According to r2SCAN+U, nickel ultraphosphate (space group P-1, triclinic) has an average QTAIM atomic volume of Ni of 8.9 Å^3, an average QTAIM atomic volume of P of 2.9 Å^3 and an average QTAIM atomic volume of O of 15.9 Å^3.

At the r2SCAN+U level, BaYFe$_{4}$O$_{7}$ (barium yttrium iron oxide) (space group P2$_{1}$, monoclinic) shows an average electron effective mass of 20.00 mₑ.

According to r2SCAN, the Ca-Ru-Ga compound Ca$_{3}$Ru$_{4}$Ga$_{4}$ (space group I-43m, cubic) has a magnitude of the Ru quadrupole coupling constant of 75.3 MHz, a position of the highest-frequency peak in the ruthenium NQR spectrum of 22.6 MHz, a V$_{zz}$ at the Ga nucleus of -11.0 ×10²¹ V/m², a Ga quadrupolar asymmetry parameter η$_{Q}$ of 0.00, a magnitude of the Ga quadrupole coupling constant of 45.3 MHz and a position of the highest-frequency peak in the gallium NQR spectrum of 22.6 MHz.

According to r2SCAN shifted to the HSE06 gap, RbPt$_{2}$S$_{3}$ (rubidium platinum sulfide) (space group R-3m, rhombohedral) has a n(0) of 2.68, an ion-clamped dielectric constant of 7.21, an optical constant n at 589 nm of 3.12, an optical anisotropy Δn in the long-wavelength limit of 0.602, a birefringence at a wavelength of 589 nm of 0.860 and a photon energy hν at the 1 per micron onset of direct absorption of 2.21 eV.

At the r2SCAN+rVV10 level, MoO3-II (space group P21/m) shows a bulk modulus divided by modulus of rigidity of 1.24, a longitudinal speed of sound of 5.11 km s⁻¹, a sound velocity v$_{T}$ (shear mode) of 3.19 km s⁻¹, a v$_{m}$ of 3.51 km s⁻¹, a Debye temperature (Θ$_{D}$) of 452 K and an amorphous limit of the lattice thermal conductivity of 1.2 W/(m·K). Measurements on MoO3 (Pnma) find a Debye temperature of 340 K (calorimetric, specific heat).

According to r2SCAN, BaRu$_{4}$As$_{12}$ skutterudite has a modulus of elasticity in shear of 82.0 GPa, a Young modulus of 203 GPa, a ν of 0.24, a theoretical density of 7.56 g/cm^3, an incompressibility K of 131 GPa and an elastic anisotropy index Aᵁ of 0.01.

According to r2SCAN, Ag3SF (space group P21/c) has a distance to the convex hull of 7 meV atom⁻¹, a crystal binding energy relative to isolated atoms of 3.04 eV/atom and a theoretical density of 7.19 g/cm^3.

According to r2SCAN, the Ta-Co-Zn compound TaCo$_{4}$Zn$_{3}$ (space group I4/mmm, tetragonal) has a plasma energy ħω_p of 2.54 eV, a Fermi velocity v$_{F}$ (rms) of 2.88 ×10⁵ m/s, a ρλ of 23.7 ×10⁻¹⁶ Ω m², a minimum plasma energy ħω_p of 1.71 eV, a plasma frequency along the direction where it is highest of 2.87 eV and a product of bulk resistivity and mean free path (ρ$_{0λ}$) along the optimal axis of 19.7 ×10⁻¹⁶ Ω m².

At the r2SCAN+U level, Bi$_{2}$CoPdO$_{6}$ (bismuth cobalt palladium oxide) (space group P2$_{1}$/c, monoclinic) shows an average Bi Bader charge of 1.98 e, an average Co Bader charge of 1.43 e, an average Pd Bader charge of 1.42 e and an average O Bader charge of -1.13 e.

At the r2SCAN level, MnPd3Pt2 (space group Cmmm) shows an orbital-resolved DOS at E$_{F}$ for Mn 3d (eV⁻¹ per Mn atom) of 0.19, an orbital-resolved DOS at E$_{F}$ for Pd 4d (eV⁻¹ per Pd atom) of 0.88 and an orbital-resolved DOS at E$_{F}$ for Pt 5d (eV⁻¹ per Pt atom) of 1.00.

According to r2SCAN+U, Ba$_{3}$CuTa$_{2}$O$_{9}$ (barium copper tantalum oxide) (space group C2/m, monoclinic) has an E$_{form}$ of -3.06 eV/atom.

According to r2SCAN, the Pd-Au-Al compound Pd$_{6}$AuAl (space group P4/mmm, tetragonal) has a lightness (L*) of 83, an a* of 1, a CIELAB b* (+ yellow, − blue) of 4 and a chroma C* of 4.

At the r2SCAN level, Cu$_{3}$InS$_{4}$ (copper indium sulfide) (space group I-42m, tetragonal) shows an occupied S 3p band center relative to the Fermi level of -3.56 eV.

According to r2SCAN, the Ti-Ir compound TiIr (space group Pm-3m, cubic) has an E$_{form}$ of -0.84 eV/atom.

According to r2SCAN, uranyl molybdate (space group P2$_{1}$/c, monoclinic) has a modulus of elasticity in shear of 19.4 GPa, a Young modulus of 43.0 GPa, a ν of 0.11, a theoretical density of 5.37 g/cm^3, an incompressibility K of 13.2 GPa and an elastic anisotropy index Aᵁ of 3.0.

According to r2SCAN+rVV10, PdVTe$_{4}$ (palladium vanadium telluride) (space group Cm, monoclinic) has an E$_{form}$ of -0.35 eV/atom.

According to r2SCAN, the Ba-Ca-Zn compound BaCa$_{2}$Zn$_{2}$ (space group Cmmm, orthorhombic) has a V$_{zz}$ at the Ba nucleus of -4.48 ×10²¹ V/m², a Ba quadrupolar asymmetry parameter η$_{Q}$ of 0.15, a magnitude of the Ba quadrupole coupling constant of 25.6 MHz, a position of the highest-frequency peak in the barium NQR spectrum of 12.8 MHz, a V$_{zz}$ at the Ca nucleus of 1.46 ×10²¹ V/m² and a Ca quadrupolar asymmetry parameter η$_{Q}$ of 0.06.

At the r2SCAN level, Li8NbO6 (space group P-1) shows a Néel temperature of 14 K, a magnetic transition temperature (MFA) of 21 K, a θ$_{CW}$ of -14 K, a spin-wave bandwidth of 12 meV, a largest spin-wave velocity of 6.6 km s⁻¹ and a minimum spin-wave velocity of 2.4 km s⁻¹.

According to r2SCAN+rVV10, Ag$_{2}$As$_{2}$Se$_{5}$ (space group C2/m, monoclinic) has a wavelength of the dip in R(λ) of 470 nm and a dip reflectivity R$_{dip}$ of 25 %.

At the r2SCAN level, PrPdP (praseodymium palladium phosphide) (space group P6$_{3}$/mmc, hexagonal) shows a C11 of 209 GPa, a C12 of 94.5 GPa, a C13 of 74.1 GPa, a C33 of 150 GPa and a C44 of 46.9 GPa.

At the r2SCAN+rVV10 level, TbAgTe$_{2}$ (terbium silver telluride) (space group P-42$_{1}$m, tetragonal) shows a splitting of the top two valence bands of 0.13 eV.

According to r2SCAN+rVV10, Na$_{2}$LiTaS$_{4}$ (sodium lithium tantalum sulfide) (space group P-42m, tetragonal) has a number of electrons in occupied 5d states per Ta atom of 3.7, a number of electrons in occupied 3p states per S atom of 4.8 and an occupied S 3p band centre relative to the VBM of -1.24 eV.

According to r2SCAN+rVV10, Ba6TeSe5 (space group C2/m) has a splitting of the top two valence bands of 0.00 eV.

At the r2SCAN level, SrPdCuSi$_{2}$ (strontium palladium copper silicide) (space group I-4m2, tetragonal) shows a wavelength of the dip in R(λ) of 450 nm and a dip reflectivity R$_{dip}$ of 28 %.

According to r2SCAN+rVV10, LiTlSrCl$_{4}$ (lithium thallium strontium chloride) (space group P2$_{1}$/m, monoclinic) has a V$_{zz}$ at the Li nucleus of -0.045 ×10²¹ V/m², a Li quadrupolar asymmetry parameter η$_{Q}$ of 0.46, a magnitude of the Li quadrupole coupling constant of 0.043 MHz, a position of the highest-frequency peak in the lithium NQR spectrum of 0.022 MHz, a V$_{zz}$ at the Tl nucleus of -6.04 ×10²¹ V/m² and a Tl quadrupolar asymmetry parameter η$_{Q}$ of 0.43.

According to r2SCAN, the Ca-Y-Ni-Al compound CaYNi$_{2}$Al$_{4}$ (space group Amm2, orthorhombic) has an absorption cross section per unit volume of a small sphere in water from 400 to 700 nm of 18 μm²/μm³ and an absorption cross section per unit volume of a small sphere in water from 700 to 1350 nm of 7.0 μm²/μm³.

According to r2SCAN, Sr$_{2}$BiRuO$_{6}$ (strontium bismuth ruthenium oxide) (space group P2$_{1}$/c, monoclinic) has an electron m* (∥ b) of 0.60 mₑ, an electron effective mass at 4° from the c axis of 0.65 mₑ and a m$_{n}$* at 4° to the bc-plane normal of 0.80 mₑ.

At the r2SCAN level, tribarium silicate (space group I4/mcm, tetragonal) shows a bulk modulus divided by modulus of rigidity of 2.08, a longitudinal speed of sound of 4.87 km s⁻¹, a sound velocity v$_{T}$ (shear mode) of 2.64 km s⁻¹, a v$_{m}$ of 2.94 km s⁻¹, a Debye temperature (Θ$_{D}$) of 343 K and an amorphous limit of the lattice thermal conductivity of 0.86 W/(m·K).

At the r2SCAN level, ZrNi$_{15}$Si$_{4}$ (zirconium nickel silicide) (space group P4/mmm, tetragonal) shows a volume of 10.9 A^3/atom.

According to r2SCAN+rVV10, C$_{6}$H$_{12}$O$_{6}$ (space group P2$_{1}$, monoclinic) has a distance to the convex hull of 192 meV atom⁻¹, a crystal binding energy relative to isolated atoms of 4.42 eV/atom and a theoretical density of 1.69 g/cm^3.

According to r2SCAN, La$_{3}$RuGe (lanthanum ruthenium germanide) (space group Pm, monoclinic) has a total magnetic moment per atom of 0.04 μ_B/atom.

According to r2SCAN, the La-Ru-Ga compound LaRuGa (space group P4/nmm, tetragonal) (remark: metallic, and in good metals electrons carry most of the heat) has a bulk modulus divided by modulus of rigidity of 2.35, a longitudinal speed of sound of 3.62 km s⁻¹, a sound velocity v$_{T}$ (shear mode) of 1.89 km s⁻¹, a v$_{m}$ of 2.11 km s⁻¹, a Debye temperature (Θ$_{D}$) of 221 K and an amorphous limit of the lattice thermal conductivity of 0.51 W/(m·K).